Simulation summary

amorphous InGaZnO4 (cooled at 3 K/ps), Ga atom (neighbours O at 1.87, 1.90 and 1.92 Å; H at 1.53 Å; nearest metal Ga at 2.96 Å; 1.53 Å from the defect) at an O vacancy holding one H (charge -1; as H on metal; the missing O was bonded to 3 Ga; nearest metals Ga at 1.9 Å, Ga at 2.4 Å, Ga at 2.5 Å, Ga at 2.7 Å and Zn at 3.4 Å)
functional: r2SCAN meta-GGA
remark: such values missed their lab check; a learned potential made the glass; it may ionize in a larger cell; metals trap two of the electrons, and in HSE06 such forms are almost never as stable as charge +1
gallium-71 quadrupolar coupling C_Q: -31.0 MHz
quadrupolar asymmetry parameter ηQ: 0.15

amorphous In-Ga-Zn-O (In:Ga:Zn = 2:1:3), O atom (bonded to 1 Ga and 2 Zn; to 1 Ga and 3 Zn without the defect; 3.01 Å from the defect) at an O vacancy (charge +2; the missing O was bonded to 2 In, 1 Ga and 1 Zn; nearest metals In at 2.4 Å, In at 2.5 Å, Zn at 2.6 Å, Ga at 2.8 Å and Zn at 2.9 Å)
functional: HSE06 on r2SCAN geometries
remark: such values missed their lab check; a learned potential made the glass
electric quadrupole coupling constant C_Q of the O-17 nucleus: 4.07 MHz

polar orthorhombic (Pca21) Hf0.5Zr0.5O2 with Y on 6.25% of the cation sites and compensating vacancies on 1.56% of the O sites, (111) film at -1% biaxial strain, one quasi-random Hf15Zr15Y2O63 cell, single domain, axis 1 the long one and 3 along the polarization as counted from fluorite
functional: r2SCAN meta-GGA
remark: not checked against measurements
d33,f (clamped film, out-of-plane): -2.73 pm/V

SiCl3OH on Si-terminated tetragonal WSi2(112)
functional: rev-vdW-DF2
ZPE change on adsorption: 0.01 eV
net QTAIM charge on the adsorbate: -0.08 e
adsorption-induced work function shift Δφ for a surface area of 1.24 nm² per adsorbate: 0.24 eV
highest harmonic wavenumber of the adsorbate: 3418 cm^-1